Within LDA, tetragonal CoPdSi2 in P4mm, #99 is found to have an electronic density of states near the Fermi level (within about 0.2 eV) of 0.486 states/eV per atom and a mean Fermi velocity ⟨v_F⟩ of 3.577 10⁵ m/s.
SrHgAs in P-6m2 (on the lattice of SrAuAs) was studied in PBEsol, where its electronic density of states near the Fermi level (within about 0.2 eV) equals 0.547 states/eV per atom, its mean Fermi velocity ⟨v_F⟩ equals 5.300 10⁵ m/s, its C11 equals 105.1 GPa, its C12 equals 107.7 GPa, its C13 equals 37.42 GPa and its C33 equals 78.09 GPa.
hexagonal Zr2CuAs2 in P6_3/mmc, #194 was studied in MS-PBEl, where its electronic density of states near the Fermi level (within about 0.2 eV) equals 0.519 states/eV per atom.
Within SCAN, orthorhombic Mn2C in Pnnm, #58 (+1.6% uniaxial strain along [010], other dimensions held) is found to have an electronic density of states near the Fermi level (within about 0.2 eV) of 0.466 states/eV per atom, a spin polarisation near the Fermi level of -18.26 % and a maximum spin magnetic moment on a single atom of 2.797 Bohr magnetons.
orthorhombic ZnInPO in Pmc2_1, #26 (-2.25% uniaxial strain along [100], other dimensions held) was studied in PBEsol, where its electronic density of states near the Fermi level (within about 0.2 eV) equals 0.089 states/eV per atom, its strain energy equals 4.925 meV atom⁻¹ and its uniaxial stress (tension positive) equals -3.834 GPa.
hexagonal CoNi2InSb in P-6m2, #187 was studied in HSE06, where its electronic density of states near the Fermi level (within about 0.2 eV) equals 0.446 states/eV per atom.
orthorhombic In3AlP4 in Cmmm, #65 was studied in PBEsol, where its electronic density of states near the Fermi level (within about 0.2 eV) equals 0.484 states/eV per atom.
Within r2SCAN+SOC, orthorhombic SrYMg4Pt2 in Amm2, #38 (-2% uniaxial strain along [100]) is found to have an electronic density of states near the Fermi level (within about 0.2 eV) of 0.563 states/eV per atom.